## NiAs-type SnIr
r²SCAN results
shortest Ir–Sn bond length: 2.70 angstrom

## WSr2O5 (Pnma)
r²SCAN results
shortest W–O bond length: 1.83 angstrom
shortest Sr–O bond length: 2.45 angstrom